Mo2V3 (R-3m) was studied in DFT-r2SCAN, where its lowest zone-centre optic mode frequency (negative when imaginary) equals 206.0 cm-1. Within CHGNet 0.3.0 (machine-learned potential), Nb3Ru (Fm-3m) is found to have a lowest zone-centre optic mode frequency (negative when imaginary) of 64.74 cm-1. Within DFT-PBEsol, Ta3W2Ti (P3m1) is found to have a lowest zone-centre optic mode frequency (negative when imaginary) of 113.8 cm-1, a basal-plane ρ_e-ph at 300 K of 21.40 uOhm cm, a ρ_ph(300 K) along c of 21.34 uOhm cm, a λ_e-ph of 0.585 and a mean free path l_e of conduction electrons at 300 K of 4.000 nm. Within r²SCAN+D3(BJ), IF3 (Cmc21) (at 1 GPa) is found to have a lowest zone-centre optic mode frequency (negative when imaginary) of 48.60 cm-1.